DFT results

Mo2NbV [Fm-3m, cubic]
functional: mBEEF
theoretical E_gap: 0.00 eV

As4In5Sb [I-4m2, tetragonal], [001] axis strained uniaxially by +0.8%
functional: HISS+SOC
theoretical E_gap: 0.38 eV

Li3PSe4 [Pmn21, orthorhombic], under 3 GPa
functional: r2SCAN
theoretical E_gap: 2.29 eV

AlAsGa2Sb2 [Imm2, orthorhombic]
functional: HSE06
theoretical E_gap: 0.89 eV

Al3CuY2 [Cm, monoclinic]
functional: rev-vdW-DF2
theoretical E_gap: 0.00 eV

BiCdFSr [P4/nmm, tetragonal]
functional: DSH
theoretical E_gap: 1.08 eV

Mg4ZnSe5 [R3m], -1.5% uniaxial strain along [1-100]
functional: HSE06
theoretical E_gap: 2.94 eV

GeSiTi [P4/mmm, tetragonal]
functional: PBEsol
theoretical E_gap: 0.00 eV

InAlN2 [R-3m], at 5 GPa
functional: PBEsol
theoretical E_gap: 2.10 eV
expt.: Al0.5In0.5N (alloy, wurtzite, P63mc): optical gap 2.56 eV (film, sputtered on sapphire, degenerate n-type 10^20-10^21 cm-3, Burstein-Moss shifted)

RbKCdO2 [I4mm]
functional: PBEsol+U
theoretical E_gap: 1.69 eV

Hg4Se5Sn [I4/mmm, tetragonal]
functional: PBEsol
theoretical E_gap: 0.00 eV

CoRh2Ta [P4/mmm, tetragonal]
functional: HISS
theoretical E_gap: 0.00 eV

LiNaRaSe4Sn [I-4, tetragonal], [001] axis strained uniaxially by +2.4%
functional: r2SCAN+D3(BJ)+SOC
theoretical E_gap: 2.39 eV

Cu2Ge2La [I4/mmm, tetragonal]
functional: WC
theoretical E_gap: 0.00 eV

Cl3Si [R-3, rhombohedral], under 4 GPa
functional: LDA
theoretical E_gap: 4.18 eV

BeSe2Zn [P3m1, trigonal], [0001] axis strained uniaxially by -4.5%
functional: HSE06
theoretical E_gap: 3.61 eV

As2Ga3InP2 [R3m, rhombohedral]
functional: r2SCAN
theoretical E_gap: 0.63 eV

CrSi2 [Fddd, orthorhombic], biaxial ε∥ = +3%, (001) plane
functional: HSE06
theoretical E_gap: 0.83 eV
expt.: unstrained CrSi2 (phase not stated): band gap 0.3 eV (single crystal, thermal gap from resistivity slope, high-temperature resistivity)

MgCd4S5 [I-4]
functional: B3LYP
theoretical E_gap: 2.83 eV

Hf2Ir3Mg [P4/mmm, tetragonal]
functional: r2SCAN+D3(BJ)-ATM
theoretical E_gap: 0.00 eV

Pb3STeSe [Cmcm]
functional: evGW0@r2SCAN
theoretical E_gap: 0.62 eV

LiSr4B3N6 [Im-3m]
functional: r2SCAN0
theoretical E_gap: 4.23 eV

Ga5InN5Sb [P3m1, trigonal]
functional: LDA
theoretical E_gap: 0.00 eV

ClO6PtRb [P312, trigonal], [0001] axis strained uniaxially by -1%
functional: optB88-vdW
theoretical E_gap: 0.88 eV